{"compound": "SrCoAs2O7", "space_group": "P21/c", "method": "HSE06", "calculated smallest direct band-gap energy Eg,dir [eV]": 4.22}
{"compound": "AlCuLa", "space_group": "No. 189", "method": "r2SCAN", "average net Bader charge per La atom [e]": 1.26, "average net Bader charge per Cu atom [e]": -1.30, "average net Bader charge per Al atom [e]": 0.04}
{"compound": "GeRu6Ta5", "space_group": "No. 71", "method": "r2SCAN", "average interband dielectric loss factor ε″ over the 800–2500 nm band": 30}
{"compound": "BaCu2P2S6", "space_group": "No. 2", "method": "r2SCAN", "B/G ratio": 2.24, "longitudinal speed of sound [km/s]": 4.23, "transverse elastic wave velocity vt [km/s]": 2.24, "average sound velocity [km/s]": 2.50, "Debye temperature θD [K]": 260, "κL,min [W/(m·K)]": 0.59}